Y2NiZn (Amm2) by DFT (r2SCAN) → Y 4d PDOS at E_F (states/eV/Y atom) 1.08, Ni 3d PDOS at E_F (states/eV/Ni atom) 0.31, Zn 3d PDOS at E_F (states/eV/Zn atom) 0.010
Ti4PdAl5 (P4/mmm) by DFT (r2SCAN) → Ti 3d PDOS at E_F (states/eV/Ti atom) 1.17, Pd 4d PDOS at E_F (states/eV/Pd atom) 0.19, Al 3p PDOS at E_F (states/eV/Al atom) 0.21
Cu4Ge (Imma) by DFT (r2SCAN) → Cu 3d PDOS at E_F (states/eV/Cu atom) 0.11, Ge 4s PDOS at E_F (states/eV/Ge atom) 0.089, Ge 4p PDOS at E_F (states/eV/Ge atom) 0.50
CaLaPt2Zn4 (Amm2) by DFT (r2SCAN) → Ca 3d PDOS at E_F (states/eV/Ca atom) 0.43, La 5d PDOS at E_F (states/eV/La atom) 0.98, La 4f PDOS at E_F (states/eV/La atom) 0.14, Pt 5d PDOS at E_F (states/eV/Pt atom) 0.17, Zn 3d PDOS at E_F (states/eV/Zn atom) 0.009
BaIr4B4 (P4_2/n) by DFT (r2SCAN) → Ba 5d PDOS at E_F (states/eV/Ba atom) 0.34, Ir 5d PDOS at E_F (states/eV/Ir atom) 0.69, B 2p PDOS at E_F (states/eV/B atom) 0.19
TiCoCu (Cmcm) by DFT (r2SCAN) → Ti 3d PDOS at E_F (states/eV/Ti atom) 1.05, Co 3d PDOS at E_F (states/eV/Co atom) 0.59, Cu 3d PDOS at E_F (states/eV/Cu atom) 0.19
YMgPtZn (F-43m) by DFT (r2SCAN) → Y 4d PDOS at E_F (states/eV/Y atom) 0.98, Pt 5d PDOS at E_F (states/eV/Pt atom) 0.21, Zn 3d PDOS at E_F (states/eV/Zn atom) 0.011
Ti2TaPt3 (Imma) by DFT (r2SCAN) → Ti 3d PDOS at E_F (states/eV/Ti atom) 0.91, Ta 5d PDOS at E_F (states/eV/Ta atom) 0.78, Pt 5d PDOS at E_F (states/eV/Pt atom) 0.25
NiPtZn (C2/m) by DFT (r2SCAN) → Ni 3d PDOS at E_F (states/eV/Ni atom) 0.88, Pt 5d PDOS at E_F (states/eV/Pt atom) 0.33, Zn 3d PDOS at E_F (states/eV/Zn atom) 0.013
Y2Rh3PtGe4 (P-4m2) by DFT (r2SCAN) → Y 4d PDOS at E_F (states/eV/Y atom) 0.53, Rh 4d PDOS at E_F (states/eV/Rh atom) 0.37, Pt 5d PDOS at E_F (states/eV/Pt atom) 0.23, Ge 4s PDOS at E_F (states/eV/Ge atom) 0.019, Ge 4p PDOS at E_F (states/eV/Ge atom) 0.27
Sr4Zn2Ga (R-3m) by DFT (r2SCAN) → Sr 4d PDOS at E_F (states/eV/Sr atom) 0.85, Zn 3d PDOS at E_F (states/eV/Zn atom) 0.004, Ga 4s PDOS at E_F (states/eV/Ga atom) 0.079, Ga 4p PDOS at E_F (states/eV/Ga atom) 0.30
Lu3Ru (Pnma) by DFT (r2SCAN) → Lu 5d PDOS at E_F (states/eV/Lu atom) 0.52, Lu 4f PDOS at E_F (states/eV/Lu atom) 0.002, Ru 4d PDOS at E_F (states/eV/Ru atom) 0.22